DFT results

SevenNet-l3i5 (machine-learned potential) run on MgSnZn₂O₄ (P3m1, trigonal) finished: lowest ω_opt(Γ) (< 0 if imaginary) = 39.97 cm⁻¹
PBE run on YSi₂NbO₈ (I-4, tetragonal), +1.5% biaxial (100) strain at constant perpendicular cell length finished: hole eff. mass (directional harmonic avg.) = 1.530 m₀
WC run on ScVSe2Te2 (P-6m2) finished: net magnetic moment μ = 0.18 μ_B/atom
PW91 run on GeSSe, 2D sheet, in-plane uniaxial ε = +1.2%, ⊥ shortest lattice translation finished: strain-induced change in total energy = 1.001 meV atom⁻¹, uniaxial stress (tension positive) = 0.841 N/m